DFT results

The band of the bend of NH bonded to three Al (the highest in wavenumber of 4 such; one mode per cell) at the reacting site after the step N-H* + SiMe3(NMe2) → N-SiMe3* + HNMe2 on AlN(10-10) with 1 ML NH2 atop surface Al and 1 ML H atop surface N (one per site) (in-plane cell area of 0.9 nm²) was studied in r2SCAN+rVV10 (remark: not checked against measurements; the product may have lower forms), where its IR intensity per cell with the field normal to the surface equals 0.0 km/mol.

Within PBEsol, the band of the antisymmetric Si-H stretch of SiH2 bonded to Si (one mode per cell) at the reacting site after the step Si2H6(g) → Si2H5* + H* (at the two atoms of one dimer (bare Si and bare Si)) on clean Si0.75Ge0.25(001)-2×1 (in-plane cell area of 2.4 nm²) (remark: not checked against measurements; the product may have lower forms) is found to have an IR intensity per cell with the field normal to the surface of 16 km/mol.

The band of the N-C stretch of CH2 bonded to C and N (mixed with the N-C stretch of CH3 bonded to N; skeletal bend at Hf bonded to three N and Si; 3 modes per cell) at the reacting site after the step Si-H* + Hf(NEtMe)4 → Si-Hf(NEtMe)3* + HNEtMe on Si(111), with one H on each top Si atom (1.2 nm² cell) was studied in r2SCAN+rVV10 (remark: not checked against measurements; this method's intensities are noisy on Si and Ge, and weak ones by twofold or more; the product may have lower forms), where its IR intensity per cell with the field normal to the surface equals 13 km/mol.

Within PBEsol, the band of the Si-O stretch of OH bonded to Si (mixed with the bend of OH bonded to Si; motion of the slab's own bonds; 3 modes per cell) at the reacting site before the step Hf-O-H* + ZrCl4 → Hf-O-ZrCl3* + HCl (earlier: HfCl4 binds at O-H and loses Cl as HCl, then H2O replaces the grafted group's Cl with OH, releasing HCl (three times)) on hydroxylated (101) face of α-cristobalite SiO2 with 4.9 OH nm⁻² present as single silanols (in-plane cell area of 1.6 nm²) (remark: not checked against measurements) is found to have an IR intensity per cell with the field normal to the surface of 140 km/mol.

The band of the C-H stretch of CH bonded to two C and Hf (the higher in wavenumber of 2 such; 4 modes per cell) at the reacting site after the step O-H* + Hf(MeCp)2Me(OMe) → O-Hf(MeCp)2(OMe)* + CH4 on hydroxylated alpha-Al2O3 (0001) carrying 15.3 × 10¹⁴ bridging OH/cm² (in-plane cell area of 1.4 nm²) was studied in PBEsol (remark: not checked against measurements; the product may have lower forms), where its IR intensity per cell with the field normal to the surface equals 3.1 km/mol.

The band of the O-H stretch of OH bonded to two Hf (one mode per cell) at the reacting site after the step O-H* + SiMe3(NMe2) → O-SiMe3* + HNMe2 on hydroxylated monoclinic HfO2(-111) slab carrying 2.3 bridging and 2.3 terminal OH groups per square nanometer (in-plane cell area of 1.3 nm²) was studied in rev-vdW-DF2 (remark: not checked against measurements; the product may have lower forms), where its IR intensity per cell with the field normal to the surface equals 3.0 km/mol.

Within PBEsol, the band of the torsion of CH3 bonded to Si (2 modes per cell) at the reacting site after the step Si-H* + SiMe3(NMe2) → Si-SiMe3* + HNMe2 on 4H-SiC(0001) surface with each topmost Si atom terminated by one H (in-plane cell area of 1.0 nm²) (remark: not checked against measurements; the product may have lower forms; less sure, as it couples to atoms that were held) is found to have an IR intensity per cell with the field normal to the surface of 0.7 km/mol.

The band of the rock of CH2 bonded to C and S (mixed with the rock of CH3 bonded to C; one mode per cell) at the reacting site after the step EtSH → SEt* + H* (EtSH dissociates at a bond to H) on bare copper (111) substrate (in-plane cell area of 0.9 nm²) was studied in PBEsol (remark: not checked against measurements; the product may have lower forms), where its IR intensity per cell with the field normal to the surface equals 1.1 km/mol.

Within PBEsol, the band of the N-H stretch of hydrogen-bonded NH bonded to two Si (mixed with the antisymmetric C-H stretch of CH2 bonded to C and Si; the lower in wavenumber of 2 such; 2 modes per cell) at the reacting site after the step N-H* + Si(nPr)Cl3 → N-Si(nPr)Cl2* + HCl on β-Si3N4(0001) (NH2: 6.0 nm⁻², NH: 6.0 nm⁻²) (in-plane cell area of 1.5 nm²) (remark: not checked against measurements; the product may have lower forms) is found to have an IR intensity per cell with the field normal to the surface of 140 km/mol.

Within PBEsol, the band of the As-H stretch of AsH bonded to three Al (one mode per cell) at the reacting site after the step AsH2C(CH3)3(g) → AsHC(CH3)3* + H* (at two bonded surface atoms (bare Al and bare As)) on clean AlAs(110) (in-plane cell area of 1.4 nm²) (remark: not checked against measurements; the product may have lower forms; rough, from few k-points) is found to have a per-cell infrared absorption intensity summed over x and y in the surface plane of 130 km/mol.

Within PBEsol, the band of the antisymmetric stretch of H bonded to two Si (one mode per cell) at the reacting site after the step Cl* + H* → HCl(g) (with both atoms from the first of two neighbouring top atoms that aren't dimerised (SiH-Cl and SiH-H); each site atom also has an outer H) on otherwise H-covered Ge(001)-2×1, with its top layer of Si (in-plane cell area of 2.6 nm²) (remark: not checked against measurements; the product may have lower forms) is found to have an IR intensity per cell with the field normal to the surface of 2.5 km/mol.